| Crystal | Symmetry | Case | Theory | Remark | Result |
|---|---|---|---|---|---|
| BN | #216 | point defect Cr_B, charge +1, 2 unpaired electrons, no free-carrier scattering | PBEsol (partly with r2SCAN force constants) + T-matrix and Boltzmann transport | the same calculation in r2SCAN missed its lab check on dopants that give free carriers; the defect's scattering is probably a little low; leaves out scattering by the defect's spin or reorientation; from a small supercell, whose images affect the defect strongly | phonon thermal conductivity at 300 K and a defect density of 1 × 10¹⁷ cm⁻³ 864 W m-1 K-1; κ_L at 300 K with 1 × 10¹⁸ defects/cm³ 834 W m-1 K-1; 300 K lattice thermal conductivity at a defect density of 1E19 cm-3 692 W m-1 K-1; lattice contribution to the thermal conductivity at 300 K with 1 × 10²⁰ defects per cm³ 368 W m-1 K-1; κ_ph (T = 300 K, n_def = 1 × 10²¹ cm⁻³) 116 W m-1 K-1 |
| beta-Si3N4 | #176 | point defect As_i, charge +2, 1 unpaired electron, no free-carrier scattering, averaged over directions | PBEsol (partly with r2SCAN force constants) + T-matrix and Boltzmann transport | the same calculation in r2SCAN missed its lab check on dopants that give free carriers; the defect's scattering is probably a little low; leaves out scattering by the defect's spin or reorientation; this method makes the pure crystal's conductivity far too high; rough, as an atom is too loosely held to be harmonic | phonon thermal conductivity at 300 K and a defect density of 1 × 10¹⁷ cm⁻³ 163 W m-1 K-1; κ_L at 300 K with 1 × 10¹⁸ defects/cm³ 161 W m-1 K-1; 300 K lattice thermal conductivity at a defect density of 1E19 cm-3 149 W m-1 K-1; lattice contribution to the thermal conductivity at 300 K with 1 × 10²⁰ defects per cm³ 98.5 W m-1 K-1; κ_ph (T = 300 K, n_def = 1 × 10²¹ cm⁻³) 32.8 W m-1 K-1 |
| alpha-Al2O3 | - | point defect Na_Al, charge -2, no free-carrier scattering, 1e20 defects/cm³, averaged over directions | r2SCAN + T-matrix and Boltzmann transport | this method missed its lab check on dopants that give free carriers; the defect's scattering is probably a little low | κ_ph at 300 K for a 20 nm phonon-boundary scattering length 11.5 W m-1 K-1; κ_ph at 300 K for a 100 nm phonon-boundary scattering length 19.0 W m-1 K-1; κ_ph at 300 K for a 1000 nm phonon-boundary scattering length 28.4 W m-1 K-1 |
| 3C-SiC | #216 | point defect Se_C, charge +2, no free-carrier scattering | HSE06 (partly with r2SCAN force constants) + T-matrix and Boltzmann transport | the same calculation in r2SCAN missed its lab check on dopants that give free carriers; the defect's scattering is probably a little low; may not be converged in the phonon mesh; rough, as it's largely extrapolated to long waves | κ_ph (T = 300 K, n_def = 1 × 10²¹ cm⁻³) 83.1 W m-1 K-1 |
| ZnO | - | point defect Er_Zn, charge +1, no free-carrier scattering, 1e20 defects/cm³ | r2SCAN + T-matrix and Boltzmann transport | this method missed its lab check on dopants that give free carriers; the defect's scattering is probably a little low | lattice thermal conductivity perpendicular to the c axis at 300 K 26.2 W m-1 K-1; c-axis lattice thermal conductivity κ_L at 300 K 27.2 W m-1 K-1 |
| InAs | - | point defect B_As, charge -2, no free-carrier scattering, 1e20 defects/cm³ | HSE06 (partly with r2SCAN force constants) + T-matrix and Boltzmann transport | the same calculation in r2SCAN missed its lab check on dopants that give free carriers; the defect's scattering is probably a little low | κ_ph at 300 K for a 20 nm phonon-boundary scattering length 2.96 W m-1 K-1; κ_ph at 300 K for a 100 nm phonon-boundary scattering length 6.41 W m-1 K-1; κ_ph at 300 K for a 1000 nm phonon-boundary scattering length 13.4 W m-1 K-1 |
| monoclinic Ga2O3 | - | point defect Hf_Ga, octahedral Ga site, charge +1, no free-carrier scattering, 1e20 defects/cm³, axes b < c < a | HSE06 (partly with r2SCAN force constants) + T-matrix and Boltzmann transport | the same calculation in r2SCAN missed its lab check on dopants that give free carriers; the defect's scattering is probably a little low | lattice thermal conductivity κ_lat in the [100] direction at 300 K 10.1 W m-1 K-1; lattice thermal conductivity along the b axis at 300 K 16.2 W m-1 K-1; phonon thermal conductivity normal to the (001) plane at 300 K 13.3 W m-1 K-1 |
| C | #227 | point defect Cu_C, neutral, 3 unpaired electrons, 1e20 defects/cm³ | HSE06 (partly with r2SCAN force constants) + T-matrix and Boltzmann transport | the same calculation in r2SCAN missed its lab check; leaves out scattering by the defect's spin or reorientation; from a small supercell, whose images affect the defect strongly | κ_lat at 300 K with the defects modeled as pure mass disorder 703 W m-1 K-1; lattice thermal conductivity at 300 K with defect scattering from force-constant changes only 967 W m-1 K-1 |
| Ge | - | point defect Be_Ge, charge -2, no free-carrier scattering, 1e20 defects/cm³ | r2SCAN + T-matrix and Boltzmann transport | this method missed its lab check on dopants that give free carriers | κ_lat at 300 K with the defects modeled as pure mass disorder 51.4 W m-1 K-1; lattice thermal conductivity at 300 K with defect scattering from force-constant changes only 52.9 W m-1 K-1 |
| cubic BAs | - | point defect Ti_B, neutral, 1 unpaired electron, Ti relaxed off the site, like an interstitial beside a vacancy, 1e20 defects/cm³ | HSE06 (partly with r2SCAN force constants) + T-matrix and Boltzmann transport | the same calculation in r2SCAN missed its lab check; leaves out scattering by the defect's spin or reorientation; rough, as its electronic state depends on the k-points | κ_ph at 300 K for a 20 nm phonon-boundary scattering length 13.7 W m-1 K-1; κ_ph at 300 K for a 100 nm phonon-boundary scattering length 25.2 W m-1 K-1; κ_ph at 300 K for a 1000 nm phonon-boundary scattering length 37.7 W m-1 K-1 |
| zinc-blende GaAs | F-43m | Gd on Ga's site, neutral | PBEsol (partly with r2SCAN force constants) + T-matrix and Boltzmann transport | the same calculation in r2SCAN missed its lab check; from a small supercell, whose images affect the defect strongly | phonon thermal conductivity at 300 K and a defect density of 1 × 10¹⁷ cm⁻³ 35.7 W m-1 K-1; κ_L at 300 K with 1 × 10¹⁸ defects/cm³ 34.4 W m-1 K-1; 300 K lattice thermal conductivity at a defect density of 1E19 cm-3 28.0 W m-1 K-1; lattice contribution to the thermal conductivity at 300 K with 1 × 10²⁰ defects per cm³ 16.1 W m-1 K-1; κ_ph (T = 300 K, n_def = 1 × 10²¹ cm⁻³) 6.73 W m-1 K-1 |
| AlN | - | point defect As_Al, charge -2, As relaxed off the site, no free-carrier scattering, 1e20 defects/cm³, averaged over directions | HSE06 (partly with r2SCAN force constants) + T-matrix and Boltzmann transport | the same calculation in r2SCAN missed its lab check on dopants that give free carriers; from a small supercell, whose images affect the defect strongly | κ_lat at 300 K with the defects modeled as pure mass disorder 182 W m-1 K-1 |
| Si | - | point defect Sb_Si, charge +1, no free-carrier scattering, 1e20 defects/cm³ | PBEsol (partly with r2SCAN force constants) + T-matrix and Boltzmann transport | the same calculation in r2SCAN missed its lab check on dopants that give free carriers | κ_lat at 300 K with the defects modeled as pure mass disorder 64.2 W m-1 K-1; lattice thermal conductivity at 300 K with defect scattering from force-constant changes only 121 W m-1 K-1 |
| zinc-blende InP | F-43m | Cl on P's site, charge +2, no free-carrier scattering, 1e20 defects/cm³ | PBEsol (partly with r2SCAN force constants) + T-matrix and Boltzmann transport | the same calculation in r2SCAN missed its lab check on dopants that give free carriers; the defect's scattering is probably a little low | κ_ph at 300 K for a 20 nm phonon-boundary scattering length 3.40 W m-1 K-1; κ_ph at 300 K for a 100 nm phonon-boundary scattering length 6.52 W m-1 K-1; κ_ph at 300 K for a 1000 nm phonon-boundary scattering length 11.1 W m-1 K-1 |
| AlAs | - | point defect Ge_As, charge -1, no free-carrier scattering, 1e20 defects/cm³ | HSE06 (partly with r2SCAN force constants) + T-matrix and Boltzmann transport | the same calculation in r2SCAN missed its lab check on dopants that give free carriers; the change in the bonds probably reaches beyond the atoms calculated | κ_lat at 300 K with the defects modeled as pure mass disorder 99.8 W m-1 K-1 |
| zinc-blende GeSi | - | point defect Sn_Si, ordered model, neutral, 1e20 defects/cm³ | PBEsol (partly with r2SCAN force constants) + T-matrix and Boltzmann transport | the same calculation in r2SCAN missed its lab check; the real, disordered material conducts heat much less well | κ_ph at 300 K for a 20 nm phonon-boundary scattering length 7.87 W m-1 K-1; κ_ph at 300 K for a 100 nm phonon-boundary scattering length 16.3 W m-1 K-1; κ_ph at 300 K for a 1000 nm phonon-boundary scattering length 28.3 W m-1 K-1 |